Computed values

AgTiTe2 (space group P-3m1)
functional: DFT (r2SCAN)
formation energy: -0.51 eV per atom

Y2BiO2 (space group Cmce)
functional: DFT (r2SCAN)
magnetic moment: 0.00 μB per atom